Calculated properties

Formula  Symmetry  System  Theory  Remark  Result
HfZrGe2O8  I-4m2  -1.5% isotropic strain within the (100) plane  MGGAC  -  computed smallest valence-to-conduction band gap at the same k-point 5.713 eV
RbFeIrAs2  I-4m2  -  optB88-vdW  doubtful  cell volume per atom 22.0 Å³ per atom
Mo2Ge  P4/nmm  -  DFT-PBEsol  -  ΔEf -0.01 eV/atom
Sc3HfSn2N2  P3m1  -  DFT-PBEsol  -  ΔEf -1.37 eV/atom
BaAg2SnS2Se2  C2  +2% isotropic strain within the (001) plane  DFT-HSE06  -  computed E_gap 1.28 eV
orthorhombic potassium niobate  -  shear strain of +2.25% between the [001] and [100] directions  DFT-HSE06  -  computed smallest valence-to-conduction band gap at the same k-point 4.484 eV
InAlGaAs2P  Cm  -  DD-r2SCANH+SOC  -  computed E_gap 1.26 eV
MgZn3Te4  P3m1  -  DFT-r2SCAN  -  cell volume per atom 29.8 Å³ per atom